With r2SCAN+rVV10 with HSE06 band edges, we obtain for hexagonal CrSb(10-10) deposited on tetragonal KN3(112) (remark: this method failed a lab check: a barrier's change between two metals on one substrate) an electron barrier height of 2.46 eV and a hole barrier height of 3.06 eV.
With r2SCAN with HSE06 band edges, we obtain for ZrPt3 on top of SiGe(110) (remark: this method failed its lab check) an electron barrier height of 0.73 eV and a hole barrier height of 0.31 eV.
With r2SCAN with HSE06 band edges, we obtain for TiSi2 on top of Si(001), with Sb segregated at the interface (remark: this method failed its lab check) an electron barrier height of 0.36 eV and a hole barrier height of 0.76 eV.
Calculations on cubic ScAl3(110) deposited on tetragonal CuGaS2(101) with r2SCAN+rVV10 with HSE06 band edges (remark: this method failed a lab check: a barrier's change between two metals on one substrate) yield an electron barrier height of 1.16 eV and a hole barrier height of 1.02 eV.